Calculated properties

Y3TiPt12 in #123
functional: r²SCAN
density of states at the Fermi level with spin-orbit coupling: 0.61 per eV per atom
cohesive energy E_c including the spin-orbit interaction: 5.90 eV atom⁻¹

LaAu3Al in #194
functional: r²SCAN
density of states at the Fermi level with spin-orbit coupling: 0.63 per eV per atom

NbAu8 in #139
functional: r²SCAN
density of states at the Fermi level with spin-orbit coupling: 0.42 per eV per atom

TaMo6 in R-3
functional: r²SCAN
density of states at the Fermi level with spin-orbit coupling: 0.49 per eV per atom

Ba2ScBi2 in #72
functional: r2SCAN+rVV10
density of states at the Fermi level with spin-orbit coupling: 0.25 per eV per atom

La2MgSn8 in #123
functional: r²SCAN
density of states at the Fermi level with spin-orbit coupling: 0.49 per eV per atom

Ca2Au15Bi2 in R-3m
functional: r²SCAN
density of states at the Fermi level with spin-orbit coupling: 0.31 per eV per atom

PtZn4 in Im-3m
functional: r²SCAN
density of states at the Fermi level with spin-orbit coupling: 0.11 per eV per atom
cohesive energy E_c including the spin-orbit interaction: 2.50 eV atom⁻¹

HfRuAl5 in #123
functional: r²SCAN
density of states at the Fermi level with spin-orbit coupling: 0.35 per eV per atom
cohesive energy E_c including the spin-orbit interaction: 4.82 eV atom⁻¹

PrNi5Sn in #194
functional: r²SCAN
remark: 4f levels left out
density of states at the Fermi level with spin-orbit coupling: 0.68 per eV per atom

Y3Te2S in #164
functional: r2SCAN+rVV10
density of states at the Fermi level with spin-orbit coupling: 0.69 per eV per atom

La2YAu in #99
functional: r²SCAN
density of states at the Fermi level with spin-orbit coupling: 0.85 per eV per atom